First-principles data

AlGa2Ge3As3O18(0001) slab in P312, no. 149 / G0W0@r2SCAN, with the vacuum from r2SCAN / ionisation energy by G0W0: 11.06 eV / electron affinity by G0W0: 6.25 eV
Sn2Ti3CsSb3 in P6/mmm, no. 191 / r2SCAN+rVV10 / density: 6.11 g/cm³ / energy above competing phases: 72 meV/atom / cohesive energy: 3.86 eV/atom / states at Fermi level: 0.58 per eV per atom
RuNiW2(112) slab in I4/mmm, no. 139, spin polarisation off / DFT (r2SCAN) / work function: 5.09 eV
marcasite-type RuSb2(101) slab in Pnnm, no. 58 / RPBE (remark: on (101), next to Ru) / barrier to splitting adsorbed H2 in RPBE: 0.05 eV / energy of H2's fragments side by side in RPBE: -0.36 eV
Mg24IrMo6ReN32 in Cm / r2SCANh / computed band gap with spin-orbit coupling: 1.24 eV / density: 4.05 g/cm³ / energy above competing phases: 37 meV/atom
HfNiS2 in P3m1, no. 156 / hybrid DFT (HSE06) / computed band gap: 0.68 eV
Nb4TaS4 in R3m, no. 160 / DFT (r2SCAN) / magnetic moment: 0.00 μB per atom
CsTi3O6 in Cmcm / DFT (r2SCAN) / density: 3.75 g/cm³ / energy above competing phases: 30 meV/atom / cohesive energy: 6.27 eV/atom
Ti3SiN2 in P63/mmc, no. 194 / DFT (r2SCAN) / volume: 11.3 Å³ per atom
Bi2MgO4 in P42/mbc, Pb on Bi's site / r2SCAN, against HSE06's band edges / defect's acceptor level, above the valence-band top: 1.09 eV / defect's deepest level, from the nearer band edge: 1.09 eV / defect's classical barrier to capture: 0.53 eV
Ge2SiO6 in C2/m, no. 12 / r2SCAN+rVV10, without spin-orbit coupling, over all directions / electron effective mass: 0.36 electron masses
RuTiCuO6 in Pc, no. 7 / DFT (r2SCAN) / formation energy: -1.66 eV per atom